crystal & space group & method & result \\
\hline
Y$_2$Zn$_2$NiPtGe$_4$ & C222 & HSE & DOS within ~0.4 eV of E$_F$ 0.179 states/eV per atom; highest Gamma-point phonon wavenumber of the calculated cell 284.8 1/cm; mixing energy relative to YZnNiGe$_2$ and YZnPtGe$_2$ in the I-4m2 structure -5.387 meV per atom \\
Rh$_2$CoAl$_4$ & R-3m & GGA-PBEsol & DOS within ~0.2 eV of E$_F$ 0.568 states/eV per atom; polycrystalline shear modulus in the Voigt-Reuss-Hill approximation 69.93 GPa; aggregate Young's modulus Y (VRH) 184.0 GPa; C$_{11}$ 282.2 GPa; C$_{12}$ 118.7 GPa; C$_{13}$ 108.5 GPa \\